| Crystal | Space group | Case | Theory | Remark | Result | measured |
|---|---|---|---|---|---|---|
| Ni | R-3m | (10-11) surface, 10.5 Å film | SevenNet-l3i5 (machine-learned potential) | - | surface formation energy 2.1 J/m^2 | Ni (Fm-3m): mean surface energy = 1.82 J/m² |
| tetragonal TaNbMo2 | P4/mmm, no. 123 | (110) face, 4.5 Å film | rMS-RPBEl | doubtful: it includes the strain energy of another functional's geometry | surface formation energy 2.8 J/m^2 | - |
| hexagonal Ti3Ir2Ge3 | P-62m, no. 189 | - | DFT (r2SCAN) | - | average volume per atom 16 Å³/atom | - |
| hexagonal Mg4Ir2GeSi | P-6m2, no. 187 | - | PET-OMat-S (machine-learned potential) | - | bulk modulus B_0 103 GPa | - |